Computed values

transition state for the gas-phase ligand-exchange reaction MoBr4 + Al(CH3)3 → Mo(CH3)Br3 + Al(CH3)2Br, elementary step 2/2, S = 1 spin surface | ωB97X-V | Mo–Br distance (bond broken in the reaction) 2.74 angstrom | Mayer bond order (MBO) of the Mo–Br bond cleaved during the reaction 0.56 | Al–C distance (bond broken in the reaction) 2.24 angstrom | Mayer bond order (MBO) of the Al–C bond cleaved during the reaction 0.37 | r(Mo–C) for the bond made in the reaction 2.20 angstrom | MBO(Mo–C) for the bond formed during the reaction 0.85